Simulation summary

crystal & symmetry & system & method & remark & result \\
\hline
PdNi4Cu4 & I4/mmm, tetragonal & (0 0 1) slab, 5.3 Å thick film & GGA-PBEsol & - & density of electronic states g(E) within roughly 0.2 eV on either side of the Fermi level 1.389 states/eV per atom; spin polarisation in the vicinity of the Fermi level -66.35 %; largest on-site spin moment 0.618 μB \\
Fe2Co3 & - & (0001)-oriented slab, ≈10-Å-thick layer, film plane {111} in the underlying cubic frame & PBEsol+SOC & not the ground state & density of electronic states g(E) within roughly 0.2 eV on either side of the Fermi level 1.382 states/eV per atom; largest on-site spin moment 2.321 μB; maximum absolute local orbital moment 0.075 μB \\
LaYBi2 & R-3m & (11-20) surface, 9.1 Å film & r2SCAN+SOC & - & density of electronic states g(E) within roughly 0.2 eV on either side of the Fermi level 0.227 states/eV per atom \\
LaNiAgSi2 & P4/nmm, tetragonal & - & WC & - & density of electronic states g(E) within roughly 0.2 eV on either side of the Fermi level 0.361 states/eV per atom \\
NbMoPt4 & Pmmm, orthorhombic & (1 1 0) slab, 9.1 Å thick film & TASK & - & density of electronic states g(E) within roughly 0.2 eV on either side of the Fermi level 0.718 states/eV per atom \\
FePt2 & I41/amd, tetragonal & (0 0 1) slab, 11.5 Å thick film & DFT-LDA & - & density of electronic states g(E) within roughly 0.2 eV on either side of the Fermi level 0.981 states/eV per atom; largest on-site spin moment 3.239 μB \\
LaYCo2 & Amm2, orthorhombic & (0 1 0) slab, 4.0 Å thick film & GGA-PBEsol & doubtful & density of electronic states g(E) within roughly 0.2 eV on either side of the Fermi level 1.214 states/eV per atom \\
Ag3Cu7 & P4/mmm, tetragonal & - & vdW-DF2 & - & density of electronic states g(E) within roughly 0.2 eV on either side of the Fermi level 0.293 states/eV per atom \\
CrAl12 & - & (001) film, about 8 Å thick, with Ga for the outermost Al & r²SCAN & doubtful & density of electronic states g(E) within roughly 0.2 eV on either side of the Fermi level 0.386 states/eV per atom; largest on-site spin moment 2.409 μB \\
Ta3W4Mo2 & P-3m1, trigonal & (10-10) slab, 7.8 Å thick film & r²SCAN & - & density of electronic states g(E) within roughly 0.2 eV on either side of the Fermi level 0.857 states/eV per atom \\
NbSiSb & P4/nmm, tetragonal & (1 0 1) slab, 13.3 Å thick film & HISS & - & density of electronic states g(E) within roughly 0.2 eV on either side of the Fermi level 0.398 states/eV per atom \\
BaMgAu2Zn & I-4m2, tetragonal & - & TM & - & density of electronic states g(E) within roughly 0.2 eV on either side of the Fermi level 0.426 states/eV per atom \\
Zr4WZn3 & P4/mmm, tetragonal & (1 1 0) slab, 7.1 Å thick film & GGA-PBEsol & - & density of electronic states g(E) within roughly 0.2 eV on either side of the Fermi level 1.150 states/eV per atom \\
SrAu3Si2 & C2/m & (100) surface, 14.6 Å film & GGA-PBEsol & doubtful & density of electronic states g(E) within roughly 0.2 eV on either side of the Fermi level 0.293 states/eV per atom \\
Mg2Sc2Ag3 & R-3m, rhombohedral & - & rMS-RPBEl & - & density of electronic states g(E) within roughly 0.2 eV on either side of the Fermi level 0.509 states/eV per atom \\
Ir3Ni & P-6m2, hexagonal & (11-20) slab, 8.1 Å thick film & BLYP & - & density of electronic states g(E) within roughly 0.2 eV on either side of the Fermi level 1.367 states/eV per atom \\
BaSr2FeO5 & Immm, orthorhombic & - & GGA-PBEsol & - & density of electronic states g(E) within roughly 0.2 eV on either side of the Fermi level 0.409 states/eV per atom; spin polarisation in the vicinity of the Fermi level -88.56 %; largest on-site spin moment 2.260 μB \\
ScPtAg & P4/nmm, tetragonal & - & HSE & - & density of electronic states g(E) within roughly 0.2 eV on either side of the Fermi level 0.475 states/eV per atom \\
AgIn2Sn2 & I4mm, tetragonal & - & DFT-LDA & - & density of electronic states g(E) within roughly 0.2 eV on either side of the Fermi level 0.446 states/eV per atom \\
Sr2Ir & - & (110)-oriented slab, approximately 8 Å thick & rev-vdW-DF2 & - & density of electronic states g(E) within roughly 0.2 eV on either side of the Fermi level 0.873 states/eV per atom \\
ordered Hf0.25Zr0.75N & P4/mmm, tetragonal & - & r2SCAN+SOC & - & density of electronic states g(E) within roughly 0.2 eV on either side of the Fermi level 0.305 states/eV per atom \\
Fe6Ge2P & P-62m, hexagonal & (10-10) slab, 16.4 Å thick film & HSE & - & density of electronic states g(E) within roughly 0.2 eV on either side of the Fermi level 0.296 states/eV per atom; spin polarisation in the vicinity of the Fermi level 8.27 %; largest on-site spin moment 3.099 μB \\
Ba2YS3 & - & (010)-oriented slab, thickness ≈ 13 Å, indices referred to the ordered cell, Se substituted for the outermost S & GGA-PBEsol & - & density of electronic states g(E) within roughly 0.2 eV on either side of the Fermi level 0.395 states/eV per atom \\
IrCo4Pt & P-3m1 & (10-10) surface, 9.0 Å film & GGA-PBEsol & - & density of electronic states g(E) within roughly 0.2 eV on either side of the Fermi level 1.186 states/eV per atom; spin polarisation in the vicinity of the Fermi level -48.99 %; largest on-site spin moment 1.986 μB \\
CaRu2GeAs & I4mm, tetragonal & (1 0 0) slab, 8.4 Å thick film & r2SCAN+rVV10 & - & density of electronic states g(E) within roughly 0.2 eV on either side of the Fermi level 0.695 states/eV per atom \\
TiTa8 & I4/mmm, tetragonal & - & HSEsol & - & density of electronic states g(E) within roughly 0.2 eV on either side of the Fermi level 1.256 states/eV per atom \\
MgPt5Pd2 & I4/mmm, tetragonal & (1 0 0) slab, 7.8 Å thick film & r²SCAN & - & density of electronic states g(E) within roughly 0.2 eV on either side of the Fermi level 1.075 states/eV per atom \\
Fe4Pt2Pd3 & C2/m, monoclinic & - & PBEsol+SOC & - & density of electronic states g(E) within roughly 0.2 eV on either side of the Fermi level 0.798 states/eV per atom; largest on-site spin moment 3.017 μB; maximum absolute local orbital moment 0.091 μB \\
MgSc5Pt4 & P4/mmm, tetragonal & - & mBEEF & doubtful & density of electronic states g(E) within roughly 0.2 eV on either side of the Fermi level 0.592 states/eV per atom \\
BaPd2Ag4 & I4/mmm, tetragonal & - & SG4 & - & density of electronic states g(E) within roughly 0.2 eV on either side of the Fermi level 0.349 states/eV per atom \\
CoPd2Ni4 & R3m, rhombohedral & (11-20) slab, 5.1 Å thick film & r²SCAN & - & density of electronic states g(E) within roughly 0.2 eV on either side of the Fermi level 0.843 states/eV per atom; spin polarisation in the vicinity of the Fermi level -60.45 %; largest on-site spin moment 2.166 μB \\
ZrTiAs & I4/mmm, tetragonal & (1 0 0) slab, 3.7 Å thick film & DFT-LDA & - & density of electronic states g(E) within roughly 0.2 eV on either side of the Fermi level 1.456 states/eV per atom \\